Calculated properties

Formula	Symmetry	System	Theory	Remark	Result
Pt2Si	I4/mmm	Si on Pt's site	PBEsol + dilute-defect thermodynamics	not checked against measurements	effective formation energy at low temperature (stoichiometric crystal) 2.73 eV
amorphous-phase InGaZnO4	-	O atom (bonded to 1 In and 2 Ga; 3.13 Å from the defect) at an O vacancy (charge 0; the missing O was bonded to 3 In and 1 Zn; nearest metals In at 1.3 Å, In at 2.1 Å, Zn at 2.2 Å, In at 2.9 Å and Ga at 3.0 Å)	r2SCAN meta-GGA	not checked against measurements; a learned potential made the glass; with the core hole its sign may differ	initial-state O 1s binding-energy shift (relative to its element's mean in the defect-free film) 0.21 eV; initial-state O 1s binding-energy shift (relative to the same atom without the defect) 0.09 eV
α-cristobalite SiO2(101) with 4.9 NH2 per nm²	-	band of the symmetric N-H stretch of weakly hydrogen-bonded NH2 bonded to Si (the higher in wavenumber of 2 such; 2 modes per cell) at the reacting site before the step N-H* + Hf(NEtMe)4 → N-Hf(NEtMe)3* + HNEtMe, 1.6 nm² cell	rev-vdW-DF2	one of several forms of this termination	mean length of the stretching bonds 1.026 Å
single Ti atom on unsupported pristine monolayer hexagonal BN at 4% equibiaxial tensile strain	-	-	RPBE on r2SCAN+rVV10 geometries	not checked against measurements; assumes that the spin changes freely	barrier to pass through the sheet from where it lands 3.22 eV
the gas-phase dissociation W(O)Me2⁺ → WMe2 + O⁺	-	-	ωB97M-V//ωB97X-D3(BJ)	not checked against measurements	dissociation energy at 0 K 14.00 eV
an adatom of K on free-standing monolayer 2H-WS2	-	-	r2SCAN+rVV10	a shallow level, mostly set by the cell's size; depends on the cell's size; such values missed their lab check	transition level above valence band (+1/0) 1.59 eV; transition level below conduction band (+1/0) 0.38 eV; transition level relative to the vacuum level (+1/0) -4.36 eV
amorphous W2N with one W atom replaced by V	-	mean across local environments, one per site	r2SCAN meta-GGA	a learned potential made the glass	Bader charge of V 0.91 e; Bader volume of V 10.6 Å³; magnetic moment of V 0.1 μB; distance from V to its nearest atom 2.31 Å
rhodium	Fm-3m	(111) cleavage with Mg replacing Rh atoms at the fracture plane, Γ_Mg = 4.0 nm⁻² (1 per 4 primitive 2D cells), cell charge q = 0, cleaved between atomic planes spaced by 2.19 Å	r2SCAN meta-GGA	-	rigid separation energy (at a rigid opening of 2.2 Å) 4.085 J/m²; rigid separation energy (rigidly separated, far apart) 4.423 J/m²
vanadium carbide	Fm-3m	H in an interstitial position, 1 bar H2 atmosphere, in the absence of compound formation	RPBE on rescaled r2SCAN geometries	not checked against measurements; run without spin, though r2SCAN would give the crystal moments	log10 of the solubility in H atoms per host atom (100 °C) -27.4; log10 of the solubility in H atoms per host atom (400 °C) -16.5; log10 of the solubility in H atoms per host atom (800 °C) -11.5
O interstitial in 2:1:3 (In:Ga:Zn) amorphous In-Ga-Zn oxide	-	at a site where it rests at charge 0 as a peroxide ion, with O bonded to Zn at 2.01 Å, Zn at 2.01 Å, Zn at 2.05 Å, and O bonded to Zn at 1.92 Å, In at 2.20 Å	HISS	a learned potential made the glass; not checked against measurements, and a related check on crystals missed; a single hole may be bound too weakly; one site in one model	effective correlation energy U -0.98 eV
bare W(110)	-	reaction HfCp(NMe2)3 → C11H22HfN3* + H* (by C-H scission; HfCp(NMe2)3 = (cyclopentadienyl)tris(dimethylamido)hafnium) at a full inhibitor layer of trimethoxy(propyl)silane (bound by Si(nPr)(OMe)3 → SiC5H13O2* + CH2O* + ½ H2; 2.0 per nm²), less one molecule per cell,, 1.48 nm² cell, gas at 10 Pa	transition-state theory on optB88-vdW//r2SCAN+rVV10	not checked against measurements; the reference layer relaxed to a lower form; with estimated vibrations	Arrhenius activation energy of the reaction from the adsorbed state (250 °C) 0.62 eV; log10 of the rate constant of the reaction from the adsorbed state in s⁻¹ (250 °C) 7.1; log10 of the reverse rate constant in s⁻¹ (250 °C) 2.5; log10 of the reaction probability per collision (250 °C) -0.4
bixbyite In2O3	Ia-3	Sn on In's site next to interstitial O, charge -1, on the In site with 6 O at 2.13 to 2.23 Å, atom: In with 7 O at 2.15 to 2.52 Å, 2.2 Å from the defect	r2SCAN meta-GGA	-	Bader charge of In (ground state) 1.96 e; change in the Bader charge of In (from the perfect crystal) 0.03 e
β-silicon nitride	-	pair made of the N vacancy and P incorporated on the Si sublattice, charge -3, spin 1/2, on the N site with 3 Si at a mean 1.74 Å, about Cs symmetry, nucleus: Si with 4 N at 1.63 to 1.78 Å, 4.07 Å from the atom with the most spin	r2SCAN on HSE06 geometries	its atoms moved far from the named sites	net spin on the atom (in its Voronoi cell) 0.013 electrons
gas-phase dissociative ionization e⁻ + SeMe(SH) → SeMe⁺ + SH + 2 e⁻	-	-	B2GP-PLYP-D3(BJ)//ωB97X-D3(BJ)	not checked against measurements	thermochemical threshold energy at 0 K 11.15 eV
bare TiN (100) substrate	-	Cl atom (bonded to Ti of the surface) of reacted ClF3 (split into Cl (on Ti) and 3 × F (on Ti)), surface coverage 0.86 nm⁻²	PBEsol ΔSCF on r2SCAN+rVV10 geometries	not checked against measurements; other products may be lower	core-level Cl 2p3/2 binding-energy shift (relative to Cl bonded to 3 F in gaseous ClF3, after adding the adsorbate-free surface's work function) -11.76 eV
amorphous 5:1:6 indium-gallium-zinc oxide	-	O atom (bonded to 4 In; 3.10 Å from the defect) at interstitial H (charge +1; as a hydroxyl; nearest metals Zn at 2.4 Å, Zn at 2.4 Å, In at 2.5 Å, Zn at 2.8 Å and In at 2.9 Å)	r2SCAN meta-GGA	not checked against measurements; a learned potential made the glass; without the cell's charged background, about 0.2 eV higher per unit of positive charge; with the core hole its sign may differ	initial-state O 1s binding-energy shift (relative to its element's mean in the defect-free film) -0.02 eV; initial-state O 1s binding-energy shift (relative to the same atom without the defect) 0.01 eV
gas-phase dissociative electron attachment e⁻ + SiCpMe → SiMe⁻ + Cp	-	-	r2SCAN-D4//ωB97X-D3(BJ)	not checked against measurements	thermochemical threshold energy at 0 K 1.92 eV
aluminum- and tantalum-doped TiO2 anatase (1 Al and 1 Ta in place of titanium in 8 formula units)	-	lowest-energy config. found, stress σ = 0	r2SCAN+rVV10	this method missed its lab check; these methods wrongly put other TiO2 phases below rutile	energy relative to the rutile phase -2.0 meV per formula unit
unsupported 8-cation-layer (011) slab cleaved from ferroelectric o-ZrO2 (Pca21)	-	polar c axis, 38 Å² surface cell with 3 H2O adsorbed per face and 1 H⁺ moved from the P+ face to the P− face	r2SCAN+rVV10	not checked against measurements; some molecules are loosely bound and turn easily; sensitive to the arrangement of H; the k-mesh can miss a band edge	electron affinity (from the bulk band edge, polarization's positive face) 2.11 eV; electron affinity (from the bulk band edge, polarization's negative face) 2.32 eV
the aqueous cleavage of the Hf-N bond of Hf(OH)3-NH2 (a cluster model of the oxidised surface of a nitride of Hf) by water	-	3 further explicit waters, in pure water, hydrolysis	r2SCAN-D4/SMD//B3LYP-D4	this method missed its lab check; includes the metal's uptake of water; the metal may hold too few waters	Gibbs energy of the reactant complex relative to the separated reactants (25 °C) -125.3 kJ/mol; Gibbs energy of the transition state relative to the separated reactants (Hf-N breaks, 25 °C) -74.0 kJ/mol; Gibbs energy of the product complex relative to the separated reactants (25 °C) -115.4 kJ/mol
the reaction 2 Ni(iPr-dad)2(g) + 1/2 Si2Cl6(g) → Ni2Si(s) + 2 iPr-dad(g) + 2 CH3CHCH2(g) + 2 CH2CCH2(g) + 4 HCN(g) + 5/2 H2(g) + 3 HCl(g)	-	iPr-dad: 1,4-diisopropyl-1,4-diazabutadiene	RPBE//rev-vdW-DF2	this method missed its lab check, putting depositions too far uphill	electronic reaction energy 9.21 eV; reaction free energy with each gas at 1 bar (200 °C) -2.63 eV; reaction free energy with each gas at 1 bar (300 °C) -4.76 eV; reaction free energy with each gas at 1 bar (400 °C) -6.88 eV
adsorbed SiHCl3 on Mo(111)	-	-	rev-vdW-DF2	this method missed its lab check; some starts fell apart, so it may be short-lived	adsorption energy (negative if bound) -0.71 eV; formation energy (against HCl(g), SiH4(g) and H2(g)) -3.13 eV
second intermediate in the aqueous cleavage of the Si-O bond of Si(OH)-O at a corner of the cube Si8O12, whose other corners bear H (a cluster model of SiO2) by HF with H3O⁺	-	3 further explicit waters, etchant at 1 mol/L, its parts already together, associative path; at this point: adduct	ωB97M-V/SMD//B3LYP-D4	-	Si-O Wiberg bond order (bond to the leaving group) 0.66; intrinsic atomic orbital charge on the central Si 1.90 e; intrinsic atomic orbital charge on the leaving O -0.99 e; Si-F Wiberg bond order (new bond) 0.37
AsMe3 adsorbed on bare Cu(111)	-	undissociated, 1.14 molecules/nm²	r2SCAN+rVV10	this method missed its lab check	adsorption energy (negative if bound) -1.46 eV
an isolated pair of neutral Sr and Tl atoms	-	lowest electronic state found, spin-unrestricted	scalar-relativistic r2SCAN	-	expectation value of S² (1.4 Å apart) 0.76; expectation value of S² (1.5 Å apart) 3.76; expectation value of S² (1.6 Å apart) 3.76; expectation value of S² (1.8 Å apart) 3.76; expectation value of S² (2 Å apart) 3.76; expectation value of S² (2.2 Å apart) 3.76
antipolar orthorhombic (Pbca) ZrO2 with Y on 6.25% of cation sites, compensating vacancies on 1.56% and uncompensated vacancies on 3.12% of O sites	-	fully relaxed Zr30Y2O61 supercell, one special quasi-random structure	r2SCAN+rVV10	-	effective coordination number of Y 6.1; mean bond length of Y 2.267 Å; effective coordination number of Zr 6.5; mean bond length of Zr 2.145 Å; effective coordination number of O 3.4; mean bond length of O 2.149 Å
NH on Ir(111) with one fcc-hollow O per four surface Ir atoms in a (2×2) arrangement	-	undissociated, 0.98 molecules/nm²	r2SCAN+rVV10	not checked against measurements	adsorption energy (negative if bound) -4.28 eV
a free-standing (001) film of 2 cation layers cut from tetragonal (P42/nmc) HfO2	-	indexed on a 3.6 × 3.6 × 5.2 Å cell, in-plane lattice relaxed, with areas as cut, bare, held to its symmetry	LDA on r2SCAN+rVV10 geometries	not checked against measurements; keeps its phase only while its symmetry is held	surface energy (mean of both faces) 0.98 J/m²; energy relative to the bulk monoclinic (P21/c) phase 891.6 meV per cation; magnitude of the difference between its faces' vacuum levels 0.00 eV
hydroxylated (0001) surface of α-Al2O3 with a bridging OH density of 15.3 nm⁻²	-	surface O atom (bonded to H and 2 Al, and to Zr of the adsorbate; donating 2 H bonds to O; level with the adsorbate-free surface's top heavy atom; one of 3 alike) beside intact adsorbed ZrI4, surface coverage 0.73 nm⁻²	r2SCAN+rVV10	-	bond length O-H 0.99 Å; shortest bond length O-Al 1.91 Å; longest bond length O-Al 2.01 Å; bond length O-Zr (to the adsorbate) 2.27 Å; shortest hydrogen-bond length from H to its acceptor (donated to O) 2.01 Å
germanium	-	Au substitutional, μ_tot(q = +1) = 0 μB, μ_tot(q = 0) = 1 μB	DD-r2SCAN	the spin is unsure; depends on the cell's size	mass-weighted displacement ΔQ between the charge states (+1/0) 2.23 amu^½ Å; largest displacement of an atom between the charge states (+1/0) 0.08 Å
CH adlayer on the N-terminated ε-TaN(10-11) surface	-	simulation cell of 1.12 nm² in the surface plane	rev-vdW-DF2	not checked against measurements; the surface itself rearranges	mean formation energy per adsorbate (11.6 per nm², against CH4(g) and H2(g)) 1.88 eV
[Mn(NH3)4(H2O)2]^2+ + NH3 <=> [Mn(NH3)5(H2O)]^2+ + H2O (aqueous)	-	-	r2SCAN-D4/SMD//B3LYP-D4 with 12 explicit outer waters	the same calculation in ωB97M-V/SMD missed its lab check; the method's mean absolute error on like measurements is 1.9 log units	log10 of the binding constant at 25 °C 0.0